First-principles data

When the reaction O-H* + SiH3(NiPr2) → O-SiH3* + HNiPr2 (first ligand exchange) on OH-covered wurtzite ZnO(0001) with 5.6 bridging OH groups per nm² (lateral cell area of 1.08 nm²) is calculated with r2SCAN+rVV10 (remark: other bonds change too; the polar slab has an unscreened field), the zero-point correction to E_a from the adsorbed state is -0.05 eV and the ZPE contribution to the adsorption energy of the precursor state before reaction is 0.03 eV.